First-principles data

Formula & Space group & Case & Method & Remark & Isotropic ¹⁷⁷Hf hyperfine coupling a [MHz] & Axial ¹⁷⁷Hf hyperfine coupling b (A∥ = a + 2b) [MHz] \\
\hline
monoclinic HfO2 & P21/c & interstitial Hf, charge +1, spin 1/2, about C1 symmetry, nucleus: Hf with 7 O at 2.04 to 2.25 Å, 5.26 Å from the atom with the most spin & DD-PBE0 on HSE06 geometries & hardly checked against measurements for such a metal; the orbital term is left out, and may be large; the isotropic part lacks core polarization & 13.6 & 0.49 \\